## AgCu2Sn (space group Fm-3m), biaxial ε∥ = +3%, (111) plane
DFT (LDA) results
electronic DOS in a window of about ±0.2 eV centered on the Fermi energy: 0.242 states/eV per atom
average Fermi velocity: 10.73 10⁵ m/s